First-principles data

amorphous InGaZnO4 (cooled at 3 K/ps), In atom (bonded to 5 O; 3.51 Å from the defect) at an O vacancy holding two H (charge +2; as one H on metal and a hydroxyl; the missing O was bonded to 1 In, 1 Ga and 2 Zn; nearest metals Ga at 1.9 Å, Zn at 2.1 Å, Zn at 2.5 Å, In at 2.6 Å and Ga at 3.5 Å) | HSE06 on r²SCAN geometries (remark: such values missed their lab check, which had only other elements; a learned potential made the glass; includes a lasting rearrangement of the glass) | QCC C_Q for In-115 186 MHz
amorphous In-Ga-Zn oxide (In:Ga:Zn = 2:1:1), In atom (bonded to 4 O; to 5 O without the defect; 2.70 Å from the defect) at an O vacancy (charge +2; the missing O was bonded to 2 In, 1 Ga and 1 Zn; nearest metals In at 2.1 Å, Zn at 2.4 Å, Ga at 2.4 Å, In at 2.7 Å and In at 3.5 Å) | DFT (r2SCAN) (remark: such values missed their lab check, which had only other elements; a learned potential made the glass; the structure isn't a minimum in HSE06) | QCC C_Q for In-115 288 MHz | asymmetry η_Q of the quadrupole coupling tensor 0.58
a-In–Ga–Zn–O with cation ratio In:Ga:Zn = 4:2:3, In atom (bonded to 4 O; to 5 O without the defect; 3.89 Å from the defect) at an O vacancy (charge +2; the missing O was bonded to 1 In, 1 Ga and 2 Zn; nearest metals Zn at 2.1 Å, In at 2.5 Å, Ga at 2.6 Å, Zn at 2.7 Å and Zn at 3.5 Å) | DFT (r2SCAN) (remark: such values missed their lab check, which had only other elements; a learned potential made the glass; includes a lasting rearrangement of the glass) | QCC C_Q for In-115 262 MHz | asymmetry η_Q of the quadrupole coupling tensor 0.72
a-In–Ga–Zn–O with cation ratio In:Ga:Zn = 3:1:2, In atom (bonded to 4 O; 3.66 Å from the defect) at interstitial H (charge -1; as H on metal; nearest metals Zn at 1.7 Å, Ga at 1.8 Å, In at 2.6 Å, Ga at 3.2 Å and Zn at 3.2 Å) | HSE06 on r²SCAN geometries (remark: such values missed their lab check, which had only other elements; a learned potential made the glass; usually not the lowest form at this charge) | QCC C_Q for In-115 124 MHz